Task: estimate the PBE result for Zn-site B in CdZnTe2 (space group R3m, #160) (substituted fraction x = 1/7) (remark: doubtful).
Answer: ΔE_sub 3.4 eV

Q: What does vdW-DF2 give for In-site Zr in AuInTe2 (space group P3m1, #156) (substituted fraction x = 1/9) (remark: doubtful: it includes the strain energy of another functional's geometry)?
A: The ΔE_sub is -0.5 eV.

Q: What does PBE give for Si-site Al (site 1 of 4) in GeSi4C4Sn (space group Cm, #8) (substituted fraction x = 1/12) (remark: doubtful)?
A: The ΔE_sub is -0.6 eV.

Task: estimate the PBE result for Pt-site Zn in Fe4PtNi3 (space group Cmmm, #65) (substituted fraction x = 1/4).
Answer: ΔE_sub 0.5 eV

Q: What does PBE give for Sr-site Bi in Sr2ZrSnO6 (space group I4/m, #87) (substituted fraction x = 1/6) (remark: doubtful: it includes the strain energy of another functional's geometry)?
A: The ΔE_sub is 6.3 eV.

Task: estimate the LDA result for W substituting for Ta in Ta2NbGe6 (space group C222) (1 in 8) (remark: doubtful: it includes the strain energy of another functional's geometry).
Answer: ΔE_sub 1.0 eV

Q: What does r²SCAN give for Al-site Ga (next to 4 As) in Al3PAs2 (space group I-4m2, #119) (substituted fraction x = 1/15)?
A: The ΔE_sub is 0.4 eV.

Q: What does PBE give for P substituting for O in cubic Ag2O (space group Pn-3m) (1 in 8) (remark: doubtful: it includes the strain energy of another functional's geometry)?
A: The ΔE_sub is 1.3 eV.

Task: estimate the PBE result for Al-site Zn (next to 8 Al, 1 Nb and 3 Ti) in TiNbAl6 (space group C2/m, #12) (substituted fraction x = 1/18) (remark: doubtful: it includes the strain energy of another functional's geometry).
Answer: ΔE_sub 0.5 eV

Task: estimate the PET-OMat-S (machine-learned potential) result for H substituting for N in rock-salt HfN (space group Fm-3m) (1 in 16).
Answer: ΔE_sub 3.1 eV

Q: What does r²SCAN give for Ba substituting for K in KCuH3 (space group I4/mcm) (1 in 8) (remark: doubtful)?
A: The ΔE_sub is -1.7 eV.

Task: estimate the MACE-MPA-0 (machine-learned potential) result for I substituting for Te in SnGeSeTe (space group R3m) (1 in 7).
Answer: ΔE_sub -0.1 eV

Q: What does PBEsol give for Si-site As in Li2MgSi (space group P-43m, #215) (substituted fraction x = 1/8)?
A: The ΔE_sub is -0.8 eV.

Q: What does r²SCAN give for Al-site Ni (next to 10 Al and 3 Co) in Co2Al5 (space group P63/mmc, #194) (substituted fraction x = 1/20)?
A: The ΔE_sub is 0.8 eV.

Q: What does PET-OMat-S (machine-learned potential) give for Ni-site Mn in nickel disilicide (space group Fm-3m, #225) (substituted fraction x = 1/8)?
A: The ΔE_sub is 0.0 eV.

Q: What does r²SCAN give for Ir-site Fe in iridium monosilicide (space group P213, #198) (substituted fraction x = 1/16) (remark: doubtful)?
A: The ΔE_sub is 1.3 eV.

Q: What does vdW-DF-cx give for Bi-site Sn in a sheet of BiSbS3 (substituted fraction x = 1/4) (remark: doubtful: it includes the strain energy of another functional's geometry)?
A: The ΔE_sub is 0.2 eV.

Task: estimate the PET-OMat-S (machine-learned potential) result for Sb substituting for Bi in Li2MgBi (space group P4/mmm) (1 in 8).
Answer: ΔE_sub -0.3 eV

Q: What does MACE-MPA-0 (machine-learned potential) give for Si-site Al (next to 2 C) in Si4CGe3 (space group Amm2, #38) (substituted fraction x = 1/16)?
A: The ΔE_sub is -0.7 eV.

Q: What does r²SCAN give for I substituting for Se in Se (space group Pm-3m) (1 in 64) (remark: doubtful)?
A: The ΔE_sub is 0.5 eV.

Q: What does r²SCAN give for vanadium-site Sb in HfVO4 (space group Pmn21, #31) (substituted fraction x = 1/4)?
A: The ΔE_sub is 2.8 eV.

Task: estimate the r²SCAN result for N substituting for C (next to 3 Si and 1 W) in WSiC2 (space group P3m1) (1 in 18) (remark: doubtful: it includes the strain energy of another functional's geometry).
Answer: ΔE_sub -1.3 eV

Task: estimate the LDA result for Te-site I (site 1 of 4) in NbWSe2Te2 (space group P3m1, #156) (substituted fraction x = 1/12) (remark: doubtful: it includes the strain energy of another functional's geometry).
Answer: ΔE_sub 0.3 eV

Task: estimate the LDA result for Ge-site N in GeSi7 (space group R3m, #160) (substituted fraction x = 1/4) (remark: doubtful: it includes the strain energy of another functional's geometry).
Answer: ΔE_sub 0.7 eV

Task: estimate the PET-OMat-S (machine-learned potential) result for Si-site Al in MgSiTe3 (space group R3m, #160) (substituted fraction x = 1/7) (remark: doubtful: it includes the strain energy of another functional's geometry).
Answer: ΔE_sub -1.1 eV

Q: What does PET-OMat-S (machine-learned potential) give for Se-site As in NbSSe (space group P-3m1, #164) (substituted fraction x = 1/8) (remark: doubtful: it includes the strain energy of another functional's geometry)?
A: The ΔE_sub is 1.6 eV.

Task: estimate the SevenNet-l3i5 (machine-learned potential) result for Fe-site Al in Fe2CoNi5 (space group Pmmm, #47) (substituted fraction x = 1/8).
Answer: ΔE_sub -1.4 eV

Q: What does PBE give for Si-site Ge (next to 1 Mo, 5 Si and 4 W) in W2MoSi6 (space group Immm, #71) (substituted fraction x = 1/18)?
A: The ΔE_sub is 0.7 eV.

Task: estimate the MACE-MPA-0 (machine-learned potential) result for P substituting for C in In4CN3 (space group Pm-3m) (1 in 4).
Answer: ΔE_sub -1.5 eV

Q: What does PBEsol give for Th-site Ba in ThWB4 (space group Cmmm, #65) (substituted fraction x = 1/4)?
A: The ΔE_sub is 3.2 eV.

Q: What does PBEsol give for O-site Se (site 4 of 4) in MgZn3O4 (space group P3m1, #156) (substituted fraction x = 1/16)?
A: The ΔE_sub is 3.2 eV.

Q: What does SevenNet-l3i5 (machine-learned potential) give for N-site C in ScGaN2 (space group R-3m, #166) (substituted fraction x = 1/14)?
A: The ΔE_sub is 2.3 eV.